Calculated properties

Q: What does r2SCAN on r2SCAN+rVV10 geometries give for a free-standing ZrO2 slab (parent phase: tetragonal P42/nmc, orientation: (101), cation layers: 6) (indexed on a 3.6 × 3.6 × 5.2 Å cell, bare, doped with 1 Al for Zr and 1 interstitial H per 45 Å² cell, dopants in the middle layers) (remark: not checked against measurements; the doped film is only metastable)?
A: The solution energy (taking up corundum and H2O and giving off monoclinic ZrO2) is 1.262 eV per Al and the magnitude of the change on doping in the vacuum-level step is 0.11 eV.